Computed values

cubic Cu [Fm-3m], Mo solute atom at the (111) surface, close-packed A step (square microfacet), unreconstructed vicinal (557) surface, terrace width 12.4 Å, one Mo per 7.6 Å of step length by RPBE on rescaled PBEsol geometries (remark: not checked against measurements; relaxed with another moment than this method's) -> terrace-to-step segregation energy (lowest-energy site on each, positive for enrichment at steps) 0.19 eV, shift in step-edge energy per unit length for terrace-to-step transfer of molybdenum -25 meV/Å, base-10 logarithm of the occupation of the most favourable step site relative to the most favourable terrace site (dilute Boltzmann approximation, 25 °C) 3.3, base-10 logarithm of the occupation of the most favourable step site relative to the most favourable terrace site (dilute Boltzmann approximation, 200 °C) 2.1, base-10 logarithm of the occupation of the most favourable step site relative to the most favourable terrace site (dilute Boltzmann approximation, 400 °C) 1.4